Computed values

When B on Si's site next to interstitial Co in diamond cubic Si (Fd-3m) (charge 0, spin 1, about C3v symmetry, nucleus: Si with 4 Si at 2.35 to 2.37 Å, 4.63 Å from the atom with the most spin, mean of 3 alike) is calculated with DFT-HSE06, the spin density integrated over the atom's Voronoi cell is 0.009 electrons, the s-orbital spin population in the atom's PAW sphere is 0.001 electrons and the N_p↑ − N_p↓ in the atom's PAW sphere is 0.003 electrons.